DFT results

* cluster of 6 Co atoms on the bare (010) surface of α-MoO3, lowest-energy geometry found, no chemical reaction with the support: r2SCAN+rVV10 (remark: this method missed its lab check; an atom lies within the surface; includes the cost of raising sunken adatoms to the surface; the flat form isn't level) cluster binding energy per atom vs. separated adatoms on the surface (positive = bound) -0.69 eV